| compound | space group | system | theory | remark | result |
|---|---|---|---|---|---|
| orthorhombic silicon(IV) sulfide | Ibam, no. 72 | pressure: 4 GPa | DFT-r2SCAN | - | hole effective mass (harmonic mean over directions) 1.002 m_0 |
| Pb<sub>4</sub>Sb<sub>2</sub>S<sub>5</sub>Te<sub>2</sub> | R-3m, no. 166 | under uniaxial strain of -2.4% in the [1-100] direction | rev-vdW-DF2 | doubtful: the gap is so narrow that the bands may be inverted | hole effective mass (harmonic mean over directions) 0.097 m_0 |
| Y2ScBN4 | Cm | - | DFT-PBEsol | - | hole effective mass (harmonic mean over directions) 1.694 m_0; isotropic shear modulus μ (Hill approximation) 22.07 GPa; Young's modulus (Voigt–Reuss–Hill average) 60.83 GPa; ν (Hill average) 0.379; polycrystalline longitudinal elastic wave velocity v<sub>l</sub> 5.385 km s⁻¹ |
| RbZn2BO3H2 | R32 | - | DFT-r2SCAN | doubtful | hole effective mass (harmonic mean over directions) 3.383 m_0 |
| YAl<sub>4</sub>GaN<sub>6</sub> | P3m1, no. 156 | - | DFT (LDA) | - | hole effective mass (harmonic mean over directions) 0.830 m_0 |
| SnPtS4 | P2/m | - | DFT (LDA) | - | hole effective mass (harmonic mean over directions) 0.465 m_0 |
| barium aluminum tantalate | P4/mmm, no. 123 | (100) biaxial strain, ε = -1% | vdW-DF-C09 | doubtful | hole effective mass (harmonic mean over directions) 1.341 m_0 |
| ordered Sc<sub>0.5</sub>In<sub>0.5</sub>N | C2/m, no. 12 | +1% biaxial strain in (001), no Poisson relaxation | DFT-PBEsol | - | hole effective mass (harmonic mean over directions) 0.579 m_0; energy difference ΔE with respect to the unstrained lattice 3.148 meV atom⁻¹; average of the two in-plane principal stresses (tension taken as positive) 4.445 GPa |